First-principles data

| Compound | Symmetry | Case | experiment | Method | Calculated bandgap [eV] |
|---|---|---|---|---|---|
| θ-Al₂Cu | - | under uniaxial strain of -0.75% in the [100] direction | unstrained Al2Cu (Al2Cu type, I4/mcm): band gap = 0 eV (a metal, no gap) | DFT-PBEsol | 0.0 |
| AsGa₆P₂Sb₃ | P3m1 | - | - | DFT-PBEsol | 0.0 |